- MnCo5Ge3 [P63/mcm]: r2SCAN meta-GGA (remark: not the ground state) density of states within about 0.4 eV of the Fermi energy 0.765 states/eV per atom, spin polarization P close to the Fermi level -42.30 %, largest on-site spin moment 3.470 Bohr magnetons